First-principles data

- AuMnTiP (P4/mmm, tetragonal): r²SCAN+rVV10 density 8.71 g/cm3, decomposition energy ΔE_d (compound minus competing phases) 364 meV/atom, crystal binding energy relative to isolated atoms 4.42 eV atom⁻¹, density of states at the Fermi energy 0.58 per eV per atom
- Ba4Au2BiSb (P4/mmm): r²SCAN+rVV10 density 7.56 g/cm3, decomposition energy ΔE_d (compound minus competing phases) 19 meV/atom, crystal binding energy relative to isolated atoms 3.80 eV atom⁻¹
- ZrO2 (Pa-3, cubic): r²SCAN density 5.83 g/cm3, decomposition energy ΔE_d (compound minus competing phases) 156 meV/atom, crystal binding energy relative to isolated atoms 7.38 eV atom⁻¹; vs experimental value: ZrO2 (phase not stated): density 5.7 g/cm³ (298 K), cohesive energy 7.7 eV per atom (heat of atomization, solid oxide)
- Mn2RuSn (I-4m2): r²SCAN density 8.87 g/cm3, decomposition energy ΔE_d (compound minus competing phases) -47 meV/atom, crystal binding energy relative to isolated atoms 4.20 eV atom⁻¹, density of states at the Fermi energy 0.34 per eV per atom
- Sn5AlCa (C2/m, monoclinic): r²SCAN density 5.01 g/cm3, decomposition energy ΔE_d (compound minus competing phases) 42 meV/atom, crystal binding energy relative to isolated atoms 3.33 eV atom⁻¹, density of states at the Fermi energy 0.10 per eV per atom
- Ge2NbO6 (P2_1/c, monoclinic): r²SCAN density 5.68 g/cm3, decomposition energy ΔE_d (compound minus competing phases) 48 meV/atom, crystal binding energy relative to isolated atoms 5.61 eV atom⁻¹
- BeCoB (Cc, monoclinic): r²SCAN density 5.74 g/cm3, decomposition energy ΔE_d (compound minus competing phases) -9 meV/atom, crystal binding energy relative to isolated atoms 5.18 eV atom⁻¹, density of states at the Fermi energy 0.23 per eV per atom
- CuY3As2O2 (P2_1/m, monoclinic): r²SCAN+rVV10 density 5.94 g/cm3, decomposition energy ΔE_d (compound minus competing phases) 65 meV/atom, crystal binding energy relative to isolated atoms 5.96 eV atom⁻¹, density of states at the Fermi energy 0.07 per eV per atom
- Hf2CO4 (C2/m, monoclinic), no spin: r²SCAN+rVV10 density 8.77 g/cm3, crystal binding energy relative to isolated atoms 7.75 eV atom⁻¹, density of states at the Fermi energy 0.017 per eV per atom
- V2Fe4SnGe (P4/mmm): r²SCAN density 8.36 g/cm3, decomposition energy ΔE_d (compound minus competing phases) 139 meV/atom, crystal binding energy relative to isolated atoms 4.43 eV atom⁻¹, density of states at the Fermi energy 0.39 per eV per atom
- SrInO4N (P-1, triclinic): r²SCAN density 4.81 g/cm3, decomposition energy ΔE_d (compound minus competing phases) 84 meV/atom, crystal binding energy relative to isolated atoms 4.57 eV atom⁻¹
- ZrAl2S5 (Cm, monoclinic): r²SCAN+rVV10 density 2.95 g/cm3, decomposition energy ΔE_d (compound minus competing phases) 52 meV/atom, crystal binding energy relative to isolated atoms 5.02 eV atom⁻¹